Calculations on monoclinic potassium orthomolybdate (K2MoO4) (space group C2/m, No. 12) with r2SCAN+rVV10 yield a bulk modulus of 35 GPa.
With DFT (r2SCAN), we obtain for GdNb4Se8 (space group P63/mmc) a bulk modulus of 63 GPa.
Calculations on triclinic Cu5 O30 V12 (space group P-1, No. 2) with r2SCAN+U yield a bulk modulus of 106 GPa.
With DFT (r2SCAN), we obtain for rhombohedral Ir7 Si4 (space group R-3m, No. 166) a bulk modulus of 271 GPa.
With r2SCAN+U+rVV10, we obtain for tetragonal As2 Fe1 O4 (space group P42/mbc, No. 135) a bulk modulus of 66 GPa.
With DFT (r2SCAN), we obtain for monoclinic Ca1 Hf3 Lu2 N6 (space group C2/m, No. 12) a bulk modulus of 218 GPa.
With r2SCAN+rVV10, we obtain for Ga4AsP3 (space group P-43m) a bulk modulus of 86 GPa.
Calculations on rhombohedral Ca4 O6 Pt1 (space group R-3c, No. 167) with DFT (r2SCAN) yield a bulk modulus of 120 GPa.
With DFT (r2SCAN), we obtain for triclinic As7 Fe2 Ni1 Rh1 Sb1 (space group P1, No. 1) a bulk modulus of 119 GPa.
Calculations on tetragonal K1 Rh2 Sb2 (space group I4/mmm, No. 139) with r2SCAN+rVV10 yield a bulk modulus of 44 GPa.
Calculations on zinc aluminate spinel with DFT (r2SCAN) yield a bulk modulus of 206 GPa. In experiments on ZnAl2O4 (Fd-3m), the bulk modulus is 207 GPa (gahnite, spinel, 298 K, isothermal, K' fixed at 4, high-pressure X-ray diffraction).
With r2SCAN+rVV10, we obtain for rhombohedral Ca1 Lu2 Te4 (space group R-3m, No. 166) a bulk modulus of 30 GPa.